According to HSE06 ΔSCF, a Ge atom (bonded to 2 Si at 2.41 to 2.49 Å and 1 Ge at 2.47 Å; 2.0 Å from the defect's centre; 6.2 Å into the Si0.5Ge0.5 from the interface) at a Ge vacancy (charge -1; spin moment 1 μB; 4.9 Å into the Si0.5Ge0.5 from the interface) in a stack of fully strained Si$_{0.5}$Ge$_{0.5}$ on Si(001) (remark: atoms' shifts narrowly missed their lab check; one small model of the interface; the mean of any spin-split line) has a core-level Ge 2p binding-energy shift (relative to the same atom without the defect) of -0.82 eV.
According to r2SCAN ΔSCF, the Hf$_{\mathrm{Ge}}$ defect in alpha-quartz germanium oxide [P3$_1$21, trigonal] (charge 0, atom: Ge with 4 O at 1.73 to 1.76 Å, 3.3 Å from the defect) (remark: such values missed their lab check) has a core-level Ge 2p binding-energy shift (relative to the perfect crystal) of -0.19 eV, an initial-state part of the Ge 2p shift (relative to the perfect crystal) of -0.18 eV and a final-state (screening) part of the Ge 2p shift (relative to the perfect crystal) of -0.01 eV.
According to r2SCAN ΔSCF, the Zr$_{\mathrm{Al}}$-Ge$_{\mathrm{Al}}$ complex in corundum (aluminium oxide) (charge -2, atom: Ge with 3 O at 2.03 to 2.04 Å and 1 Al at 2.48 Å, part of the defect) (remark: such values missed their lab check) has a core-level Ge 2p binding-energy shift (relative to Ge on Al's site at charge +1) of -5.04 eV, an initial-state part of the Ge 2p shift (relative to Ge on Al's site at charge +1) of -4.31 eV and a final-state (screening) part of the Ge 2p shift (relative to Ge on Al's site at charge +1) of -0.73 eV.
At the PBEsol ΔSCF on r2SCAN geometries level, the Sb$_{\mathrm{Si}}$-B$_{\mathrm{Si}}$ complex in zinc blende Si$_{0.5}$Ge$_{0.5}$ (an ordered alloy, charge 0, atom: Ge with 1 B at 2.12 Å, 2 Si at 2.42 Å and 1 Sb at 2.64 Å, 2.1 Å from the defect) (remark: such values missed their lab check; one k-point can split like atoms by about 0.3 eV) shows a core-level Ge 2p binding-energy shift (relative to the perfect crystal) of 0.15 eV.
At the HSE06 ΔSCF level, a Ge atom (bonded to 3 Ge at 2.49 to 2.50 Å; 3.9 Å from the defect's centre; 0.6 Å into the Ge from the interface) at interstitial H (charge -1; 2.6 Å into the amorphous GeO2 from the interface) in a stack of (001)Ge/GeO$_2$ structure (remark: atoms' shifts narrowly missed their lab check; one small model of the interface; atoms move off their sites; the H stays a proton, with its electrons on the stack's own atoms) shows a core-level Ge 2p binding-energy shift (relative to the mean line inside the Ge without the defect) of -1.08 eV.
At the PBEsol ΔSCF on r2SCAN geometries level, the Pt$_{\mathrm{Ge}}$ defect in diamond-cubic germanium [Fd$\bar{3}$m, cubic] (at the measured lattice, charge 0, atom: Ge with 1 Pt at 2.38 Å and 3 Ge at 2.43 to 2.44 Å, 2.4 Å from the defect) (remark: such values missed their lab check; the ground state's spin is unsure; one k-point can split like atoms by about 0.3 eV; less sure, as charge may have moved towards the hole) shows a core-level Ge 2p binding-energy shift (relative to the perfect crystal) of -0.57 eV.
At the HSE06 ΔSCF level, a Ge atom (bonded to 1 H at 1.68 Å, 2 Si at 2.35 to 2.36 Å and 1 Ge at 2.41 Å; bonded to the added H; 7.4 Å into the Si0.75Ge0.25 from the interface) at interstitial H (charge +1; 8.1 Å into the Si0.75Ge0.25 from the interface) in a stack of SiO$_2$/Si$_{0.75}$Ge$_{0.25}$(001) strained to Si (remark: atoms' shifts narrowly missed their lab check; one small model of the interface; the alloy is an ordered stand-in) shows a core-level Ge 2p binding-energy shift (relative to the same atom without the defect) of 1.07 eV.
According to HSE06 ΔSCF, a Ge atom (bonded to 1 N at 1.92 Å and 3 Ge at 2.49 to 2.57 Å; bonded to the added N; 1.8 Å into the Ge from the interface) at a Ge dangling bond (backed by three Ge) with N in place of the Ge (charge -2; 1.2 Å into the Ge from the interface) in a stack of (001)Ge/Al$_2$O$_3$ structure (remark: atoms' shifts narrowly missed their lab check; one small model of the interface) has a core-level Ge 2p binding-energy shift (relative to the mean line inside the Ge without the defect) of -0.52 eV.